crystal & space group & system & method & remark & result \\
\hline
Ta2PtAl3 & P63/mmc, hexagonal & on the lattice of Ta2NiAl3 & PBEsol & - & density of states within about 0.4 eV of the Fermi energy 0.349 states/eV per atom \\
RbTcF6 & Fm-3m & +1% biaxial strain in the (110) plane & PET-OMat-S (machine-learned potential) & without LO-TO splitting & highest optical phonon frequency at Γ 626 cm-1 \\
AlInN2 & P-4m2 & - & vdW-DF-cx & - & ΔH_mix relative to AlN (F-43m) and InN (F-43m) 56.29 meV per atom \\
K2GaCl5 & I4mm, tetragonal & - & r2SCAN+D3(BJ)-ATM & - & calculated bandgap energy 4.08 eV \\
Mg4Zn3O7 & I4/mmm, tetragonal & - & PBEsol & - & softest optical mode frequency at q = 0 (negative if unstable) 91.65 cm-1; Tr(κL)/3 at 300 K 11.09 W/m·K; κ_lat ⊥ c at 300 K 12.65 W/m·K; average lattice thermal conductivity of the isotopically pure crystal at 300 K 11.30 W/m·K \\
RbInS2 & I4/mcm & - & r2SCAN+rVV10 & doubtful: it includes the strain energy of another functional's geometry & heat of formation -1.19 eV atom⁻¹ \\
Mg3HgZn2Te6 & P3m1, trigonal & - & HSE06 & - & calculated bandgap energy 1.52 eV \\
β-NbNO & - & +0.5% biaxial strain in the (010) plane & r2SCAN+D3(BJ) & - & static k value 29.4 \\